Simulation summary

Task: estimate the GGA-PBEsol result for a neutral nitrogen vacancy (next to 3 Nb and 3 W) in N3NbTiW (P3m1) (24-atom supercell).
Answer: density of states N(E) averaged over approximately E_F ± 0.4 eV 0.487 states/eV per atom

Q: What does optB88-vdW give for Al substituting for Pt in LaPt2PdSi2 (C2/m) (1 in 8)?
A: The density of states N(E) averaged over approximately E_F ± 0.4 eV is 0.493 states/eV per atom.

Task: estimate the HSE06 hybrid DFT result for a tungsten dopant on a tin site in A15 SnTa3 (site fraction 1/8).
Answer: density of states N(E) averaged over approximately E_F ± 0.4 eV 0.721 states/eV per atom

Q: What does BLYP give for neutral carbon at an interstitial site in HfN3Sc2 (P-3m1) (24-atom supercell)?
A: The density of states N(E) averaged over approximately E_F ± 0.4 eV is 0.195 states/eV per atom.

Task: estimate the SCAN+rVV10 result for Mg substituting for Al in Ta3AlC2 (P63/mmc) (1 in 8).
Answer: density of states N(E) averaged over approximately E_F ± 0.4 eV 0.235 states/eV per atom

Q: What does mBEEF give for Au2Mo (Cmcm)?
A: The density of states N(E) averaged over approximately E_F ± 0.4 eV is 0.797 states/eV per atom.

Task: estimate the r2SCAN meta-GGA result for a lutetium dopant on a molybdenum site in MoP2 (Cmc21) (site fraction 1/12).
Answer: density of states N(E) averaged over approximately E_F ± 0.4 eV 0.230 states/eV per atom

Task: estimate the r2SCAN meta-GGA result for Cu11Ga3 (Pm).
Answer: density of states N(E) averaged over approximately E_F ± 0.4 eV 0.285 states/eV per atom

Q: What does r²SCAN+rVV10 give for Ca2Pt3Si4Ti (C222)?
A: The density of states N(E) averaged over approximately E_F ± 0.4 eV is 0.446 states/eV per atom.

Q: What does r2SCAN meta-GGA give for Co substituting for Sb in Cu3SbSe4 (I-42m) (1 in 4)?
A: The density of states N(E) averaged over approximately E_F ± 0.4 eV is 0.467 states/eV per atom, the spin polarization near the Fermi level is 2.01 %, the net magnetic moment of the simulation cell (spin only) is 1.446 Bohr magnetons and the maximum local spin moment is 2.080 Bohr magnetons.

Q: What does TASK give for a neutral platinum vacancy in AuMg4PtRh2 (R-3m) (32-atom supercell)?
A: The density of states N(E) averaged over approximately E_F ± 0.4 eV is 0.234 states/eV per atom.

Task: estimate the r2SCAN meta-GGA result for a neutral nitrogen vacancy (site 3 of 3) in C2Hf4N3Zr (I4mm) (50-atom supercell).
Answer: density of states N(E) averaged over approximately E_F ± 0.4 eV 0.240 states/eV per atom

Q: What does r²SCAN+SOC give for a neutral Al vacancy (next to 6 Al and 6 Cu) in Ag2Cu2Al3 (R3m) (28-atom cell)?
A: The density of states N(E) averaged over approximately E_F ± 0.4 eV is 0.291 states/eV per atom.

Task: estimate the HSE06 hybrid DFT result for Au14ZnIn (P4/mmm).
Answer: density of states N(E) averaged over approximately E_F ± 0.4 eV 0.273 states/eV per atom

Task: estimate the TASK result for a niobium dopant on a titanium site in AlCoMoTi (F-43m) (dopant: Nb, 12.5%).
Answer: density of states N(E) averaged over approximately E_F ± 0.4 eV 0.458 states/eV per atom, spin polarization near the Fermi level 27.94 %, net magnetic moment of the simulation cell (spin only) 31.76 Bohr magnetons and maximum local spin moment 1.812 Bohr magnetons

Q: What does BEEF-vdW give for Pt substituting for Pd in PdSn4 (C2/m) (1 in 6)?
A: The density of states N(E) averaged over approximately E_F ± 0.4 eV is 0.448 states/eV per atom.